| Formula | Case | Theory | Remark | Result |
|---|---|---|---|---|
| the reaction Al(N(CH3)2)2* + Ti(CH3)Cl3* → Al(N(CH3)2)2Cl* + Ti(CH3)Cl2* on Al-terminated γ-TiAl(110) | - | harmonic transition-state theory on RPBE//rev-vdW-DF2 | may include the slab's own magnetism; close to its periodic image, so may depend on the cell's size | log10 of the reverse rate constant in s⁻¹ at 300 °C, per site at unit coverages 8.1 |
| decomposition of surface-bound HCOOH to surface-bound HCOO and H on Mo(110) with 5.3 coadsorbed Cl atoms per nm² | 1.12 nm² surface supercell | optB88-vdW//rev-vdW-DF2 | not checked against measurements; the layer rearranges into a higher form than its reference, and a lower one may exist | surface reaction energy ΔE, each adsorbate in its own cell -1.29 eV |
| hafnon (HfSiO4) | O vacancy defect paired with an O vacancy defect, charge -3, spin 1/2, about C1 symmetry, nucleus: Hf with 6 O at 2.19 to 2.68 Å and 1 Hf at 3.06 Å, with the most spin | HSE06 | - | spin density integrated over the atom's Voronoi cell 0.436 electrons; net s-electron spin within the atom's projector augmented-wave sphere 0.002 electrons; p contribution to the site's PAW-sphere spin magnetisation 0.004 electrons; d contribution to the site's PAW-sphere spin magnetisation 0.348 electrons |
| Au cluster (n = 4) deposited on α-cristobalite SiO2(101) with 4.9 Q³ (single) silanols per nm² | minimum-energy configuration found, non-reacted with the surface | HSE06+D3(BJ)//r²SCAN+rVV10 | the same calculation in r2SCAN+rVV10 missed its lab check; may include a change of the surface itself | energy per atom to break the cluster up completely into isolated adatoms on the surface 1.55 eV; per-atom atomization energy of the supported cluster, to free atoms and the bare surface 1.89 eV; binding energy relative to separate adsorbed clusters of 2 and 2 atoms (positive if bound) 0.86 eV |
| Al(111) with 0.9 H per nm² on its terrace | etch step *AlH + *H → AlH2(g) (the Al is an adatom, and takes H from the terrace), 1.10 nm² cell | transition-state theory on RPBE//r²SCAN+rVV10 | not checked against measurements; the products lie above the transition state; the saddle may be that of another motion | lg k from the beginning of the path, k in s⁻¹, at 25 °C 11.8 |
| bare NiAl(110) | O atom (bonded to C, and to Al of the surface; accepting an H bond from O) of intact adsorbed hexafluoroacetylacetone (enol), coverage 1.08 per nm² | RPBE ΔSCF on r²SCAN+rVV10 geometries | not checked against measurements | core-level O 1s binding-energy shift (relative to O bonded to C in gaseous Hhfac, after adding the adsorbate-free surface's work function) -2.93 eV |
| acetic acid on clean Ir(111) | 0.98 intact molecules per nm² | r²SCAN+rVV10 | - | shortest bond length between an O atom of the adsorbate and an Ir atom of the surface 2.14 Å; maximum change in C–O bond length upon adsorption -0.052 Å; maximum change in O–H bond length upon adsorption 0.036 Å; largest Δr(C–C) upon adsorption -0.007 Å |
| reaction H3PO3(g) + e⁻ → HOPHO⁺(g) + OH(g) + 2e⁻ | parent molecule: phosphonic acid | CCSD(T)//ωB97X-D3(BJ) | not checked against measurements | thermochemical threshold at 0 K 13.34 eV |
| gas-phase reaction Ge(OiPr)2 → Ge(OH)(OiPr) + propene | - | r²SCAN-D4//PBE0-D3(BJ) | not checked against measurements | reaction enthalpy at 298 K 64.6 kJ mol⁻¹ |
| amorphous Al2O3 with 7.2×10¹⁴ OH/cm² | reaction O-H* + Ru(EtCp)2 → O-Ru(EtCp)* + EtCpH (Ru(EtCp)2 = bis(ethylcyclopentadienyl)ruthenium) at a full inhibitor layer of ethanol (bound by EtOH + OH* → C2H5O* + H2O; 5.4 per nm²), 1.11 nm² surface unit cell, gas-phase pressure of 10 Pa | transition-state theory on ωB97M-V//r²SCAN+rVV10 | not checked against measurements; a higher saddle may lie on the way; from a constrained structure, not a true saddle; one patch of a glass that a learned potential made; the slab has a lower form; with estimated vibrations | Arrhenius activation energy Ea with the adsorbed state as initial state, T = 250 °C 4.56 eV; lg(k/s⁻¹) for the reaction starting from the adsorbed state, 250 °C -32.0; log10 of the reaction probability per impingement at T = 250 °C -42.7 |
| wurtzite CoO(0001) with 5.7 bridging OH per nm² (a model of cobalt's native oxide) | reaction O-H* + Ru(EtCp)2 → O-Ru(EtCp)* + EtCpH (Ru(EtCp)2 = bis(ethylcyclopentadienyl)ruthenium) at a full inhibitor layer of aniline (bound by aniline + OH* → C6H6N* + H2O; 3.6 per nm²), 1.40 nm² cell | HSE06-D3(BJ)//r²SCAN+rVV10 | not checked against measurements; a higher saddle may lie on the way; an unconfirmed saddle; other bonds change too | transition-state energy referenced to the reactants at infinite separation 2.90 eV; activation energy from the adsorbed state 3.76 eV; shift of the transition-state energy by the inhibitor, inhibited less uninhibited surface, each at its best site 1.73 eV |
| amorphous 4:1:1 indium-gallium-zinc oxide | Ga atom (bonded to 4 O; 3.62 Å from the defect) at interstitial H (charge +1; as a hydroxyl; nearest metals In at 2.3 Å, In at 2.6 Å, Zn at 2.6 Å, In at 2.6 Å and In at 2.8 Å) | LAK on r²SCAN geometries | such values missed their lab check; a learned potential made the glass | ⁷¹Ga NMR quadrupolar coupling parameter C_Q 12.4 MHz |